First-principles data

Calculations on TiAuIn [P63/mmc] with PBEsol yield a lowest optical-branch frequency at the BZ center (negative for an imaginary mode) of 54.11 cm-1, a ρab (phonon-limited, 300 K) of 96.22 micro-ohm cm, a phonon-limited resistivity along the c axis at room temperature of 18.48 micro-ohm cm, a λep of 0.521 and an electron mean free path λ (300 K) of 2.787 nm.